Simulation summary

Compound; Space group; System; Method; Remark; Electron affinity [eV]; experiment
monoclinic NbOBrI; #5; two-dimensional (2D) nanosheet, 1 ML; DFT-LDA; -; 4.8; -
orthorhombic HgZn4Se4Te(100) surface; #44; film thickness 6.3 Å; GGA-PBE; -; 4.1; -
trigonal CdZnSe2(11-20) surface; #156; film thickness 12.4 Å; r2SCAN+D3(BJ)-ATM; -; 4.1; -
rutile SnO2(110) surface; #136; film thickness 10.1 Å; GGA-PBEsol; -; 6.5; SnO2 (P42/mnm): electron affinity = 4.3 eV
monoclinic InGaSe2; #8; two-dimensional (2D) nanosheet, 1 ML; r2SCAN+rVV10; -; 4.1; -
β-Si3N4(0001) surface; #176; film thickness 5.8 Å; GGA-PBE; -; 3.9; Si3N4 (amorphous): electron affinity = 2.1 eV
trigonal CdHgZnS3(11-20) surface; #156; film thickness 4.0 Å; GGA-PBEsol; -; 4.0; -
trigonal MoSTe; #164; two-dimensional (2D) nanosheet, number of layers: 2; PBE+D3(BJ); -; 5.0; -
vacancy-ordered double perovskite Cs2PtBr6(110) surface; -; film thickness 3.8 Å; r2SCAN meta-GGA; -; 4.4; -
monoclinic BiBr3; #12; two-dimensional (2D) nanosheet, 1 ML; rev-vdW-DF2; -; 4.4; -
Ge3Sb6Se2STe9; -; two-dimensional (2D) nanosheet; HSE06 hybrid DFT; doubtful; 4.6; -
orthorhombic SnGeO4(010) surface; #65; film thickness 6.6 Å; HSE06@PBE; -; 6.2; -